Calculated properties

## one Zr atom on free-standing graphene with a six-atom hole (one ring) whose 6 rim atoms are replaced by N, where it lands
r²SCAN+rVV10 results
remark: this method missed its lab check
distance from the sheet's mid-plane: 0.00 Å

## gaseous MoOI2, 10 Pa in 100 Pa of N2
unimolecular rate theory on r²SCAN-D4//PBE0-D3(BJ) results
remark: the same calculation in ωB97M-V missed its lab check on main-group rates
log10 of an upper bound on the total one-step unimolecular decomposition rate in s⁻¹ (100 °C): -28.8
log10 of an upper bound on the total one-step unimolecular decomposition rate in s⁻¹ (200 °C): -20.2
log10 of an upper bound on the total one-step unimolecular decomposition rate in s⁻¹ (300 °C): -14.6
log10 of an upper bound on the total one-step unimolecular decomposition rate in s⁻¹ (400 °C): -10.8

## polar orthorhombic (Pca21) HfO₂ with Y on 12.5% of the cation sites and F on 6.25% of the anion sites, stress-free, one quasi-random Hf28Y4O60F4 cell, uniform polarization reversal with the polar and spacer layers swapping roles
DFT-r2SCAN results
remark: not checked against measurements
energy of the reversed state relative to the start, with the dopants left in place: 67.7 meV per formula unit
spontaneous polarization (half the charge switched along c): 47.2 μC/cm²

## zinc blende Al0.75Sc0.25N with Lu on 12.5% of the cation sites, stress-free, one quasi-random Al30Sc12Lu6N48 cell
r²SCAN+rVV10 results
volume per cation site: 23.99 Å³

## amorphous oxide of Ga and Zn in the atomic ratio 1:5, O atom (bonded to 4 Zn at 1.89 to 2.10 Å), defect-free, quenched sample 1
HSE06 on r²SCAN geometries results
remark: such values missed their lab check; a learned potential made the glass; the sign means little, as η is near 1
quadrupole coupling C_Q of ¹⁷O: -2.58 MHz

## 4-atom gold nucleus on the clean α-Al₂O₃(0001) surface, lowest form found, unreacted with the surface
rev-vdW-DF2 results
remark: the same calculation in r2SCAN+rVV10 missed its lab check; the flat form isn't level
binding energy per atom against isolated adatoms (positive if bound): 1.27 eV
energy to detach one atom as an isolated adatom: 1.78 eV
energy per atom relative to the bulk metal: 1.08 eV
binding energy per atom against free atoms (positive if bound): 2.29 eV
energy to split into adsorbed clusters of 2 and 2 atoms: 0.88 eV

## hydroxylated m-HfO₂(1̄11) with 2.3 terminal OH, 2.3 bridging OH and 2.3 H₂O per nm², surface O atom (bonded to H and 2 Hf; donating an H bond to O; 1.0 Å below the surface's top heavy atom; one of 3 alike)
PBEsol ΔSCF on r²SCAN+rVV10 geometries results
remark: its lab check passed, but had no case like this
core-level O 1s binding energy (from the vacuum level, calibrated to one measured line): 536.33 eV
core-level O 1s binding-energy shift (relative to the substrate's own line): 1.45 eV

## wurtzite GaN, V_N-Hᵢ associate, net spin 0 μB at charge +2 and 1 μB at charge +1
DFT-r2SCAN results
remark: one charge is never the lowest (negative U); one vibration describes it poorly; from an extrapolated curve; such values missed their lab check
Huang Rhys factor (charge +1, from the geometry of charge +2): 25

## decomposition of surface-bound AlF₃ to surface-bound AlF₂ and fluorine adatom on Mo(111)
harmonic transition-state theory on r²SCAN+rVV10//rev-vdW-DF2 results
remark: the same calculation in rev-vdW-DF2 missed its lab check on barriers
log10 of the forward rate constant in s⁻¹ (200 °C): 2.4
log10 of the forward rate constant in s⁻¹ (300 °C): 4.2
log10 of the forward rate constant in s⁻¹ (400 °C): 5.6
log10 of the backward rate constant in s⁻¹ (300 °C, per site at unit coverages): 9.8
log10 of the reaction probability per collision from the gas (300 °C): 0.0

## 4H-SiC, Ca_Si defect, on the quasi-cubic site of Si, net spin 1 μB at charge -1 and 0 μB at charge -2
DD-r²SCAN results
mass-weighted displacement ΔQ between the charge states (-1/-2): 1.17 amu^½ Å
largest displacement of an atom between the charge states (-1/-2): 0.11 Å

## amorphous SiO2 with 4.1 OH per nm², reaction HCOOH → O2CH* + H* (by O-H scission, opening one of the surface's Si-O bonds), 1.45 nm² cell, gas at 10 Pa
transition-state theory on HSE06-D3(BJ)//r²SCAN+rVV10 results
remark: r2SCAN+rVV10 missed its lab check on sticking probabilities; a lower path may exist; one patch of a glass that a learned potential made; the product can fall back, so it assumes a further step that takes 1 s; the slab has a lower form; with estimated vibrations
log10 of the net rate per site in s⁻¹, ignoring competing reactions (150 °C): -6.3
log10 of the net rate per site in s⁻¹, ignoring competing reactions (250 °C): -5.3
log10 of the net rate per site in s⁻¹, ignoring competing reactions (350 °C): -6.1
log10 of the net rate per site in s⁻¹, ignoring competing reactions (450 °C): -7.3

## underdense amorphous InGaZnO₄ of density 4.75 g/cm³, O atom (bonded to 1 In and 2 Zn; 1.72 Å from the defect) at interstitial H (charge -1; as a hydroxyl; nearest metals Zn at 2.6 Å, In at 2.8 Å, In at 2.8 Å, Zn at 2.9 Å and Zn at 3.1 Å)
LAK on r²SCAN geometries results
remark: such values missed their lab check; a learned potential made the glass; it may ionize in a larger cell; metals trap two of the electrons, and in HSE06 such forms are almost never as stable as charge +1
quadrupole coupling C_Q of ¹⁷O: 2.98 MHz

## Nb-doped ZnO (P63mc, 6.25% of Zn sites substituted, 2.6×10²¹ cm⁻³), periodic array of neutral dopants, at the undoped r2SCAN lattice, no spin-orbit coupling
DFT-r2SCAN results
remark: not checked against measurements
dopant scattering potential for electrons (rms matrix element times cell volume, between states 0.60 Å⁻¹ apart and 1.05 eV from the band edge): 11 eV Å³

## second saddle point along the reaction coordinate for Ge–Si cleavage by OH⁻ in water (SiGe modeled as a GeH(SiH₃)(OH)-SiH₃ cluster), 3 further explicit waters, etchant at 1 mol/L, associative path; at this point: Ge-Si breaks
B3LYP-D4/C-PCM results
Ge-Si distance (bond to the leaving group): 3.520 Å
magnitude of the imaginary frequency: 32 cm-1

## zinc blende Al0.67Sc0.33N with Ca on 6.25% of the cation sites and compensating vacancies on 2.08% of the N sites, stress-free, one quasi-random Al29Sc16Ca3N47 cell
DFT (LDA) results
remark: not checked against measurements
lattice constant a: 4.548 Å

## HfZrO₄ (Pc), V_O-V_Zr associate, polar orthorhombic phase, Hf and Zr in alternate (001) planes, charge -3, spin 1/2, on the O site with 1 Hf and 2 Zr at a mean 2.11 Å, about C1 symmetry
DFT-HSE06 results
net spin on all the Hf atoms: 0.33 electrons
net spin on all the O atoms: 0.36 electrons
net spin on all the Zr atoms: 0.32 electrons

## baddeleyite (ZrO₂), Pdᵢ defect
G₀W₀@r²SCAN + r²SCAN relaxation energies results
remark: a lower state may be missing; less sure for a partly filled d or f shell; the host's gap may be too narrow; not converged with the cell's size; not checked against measurements
transition level above valence band (+2/0): 2.98 eV

## the gas-phase dissociation NCl2Br → NCl2 + Br
B2GP-PLYP-D3(BJ)//ωB97X-D3(BJ) results
remark: not checked against measurements
bond dissociation energy at 0 K: 1.00 eV

## gaseous GaF3(CO)
PBE0-D3(BJ) results
Ga-F distance (centre to ligand): 1.732 Å
Ga-C distance (centre to ligand): 2.270 Å
intrinsic atomic orbital charge on the central Ga: 1.44 e
Bader charge on the central Ga: 2.06 e

## one adsorbed Mn atom on the bare (100) surface of TiN
transition-state theory on rev-vdW-DF2 with r²SCAN+rVV10's prefactor results
remark: the same calculation in r2SCAN+rVV10 missed its lab check on barriers
rate per path of hopping in the easiest direction (25 °C): 5.6e+07 s⁻¹
rate per path of hopping in the easiest direction (100 °C): 4.4e+08 s⁻¹
rate per path of hopping in the easiest direction (250 °C): 4.6e+09 s⁻¹
rate per path of hopping in the easiest direction (400 °C): 1.7e+10 s⁻¹

## Al3Zr (I4/mmm), randomly placed interstitial O atoms, D023 structure, 2.9 per 100 lattice sites
LDA on PBEsol geometries results
density of states at the Fermi level: 0.29 states/(eV atom)

## reaction Al(C2H5)(Cp)* → Al(Cp)* + C2H5* on Al/Ir-terminated IrAl(110)
r²SCAN+rVV10//rev-vdW-DF2 results
remark: the same calculation in rev-vdW-DF2 missed its lab check; no saddle, as the path falls straight to the products
energy of the proposed path's top above the adsorbed reactant: 1.48 eV

## gaseous SnCl2(PMe3), name: dichloro(trimethylphosphine)tin
ωB97M-V//ωB97X-D3(BJ) results
change in the cation's energy on relaxing from the neutral's geometry: -0.46 eV

## gaseous BF2(NH2), name: aminodifluoroborane
B2GP-PLYP-D3(BJ)//ωB97X-D3(BJ) results
vertical ionization energy: 11.48 eV